r2SCAN+rVV10 predicts that PH$_3$ on amorphous Si$_3$N$_4$ (4.3 F and 4.3 NH per nm²) (not dissociated, surface concentration 0.86E14 cm-2) (remark: one small patch, and a learned potential made the glass; the surface is metastable, as it has a lower form) has a closest-contact distance between adsorbate P and surface H atoms not bonded to each other of 2.68 Å and a largest adsorption-induced change in P-H bond length of -0.003 Å.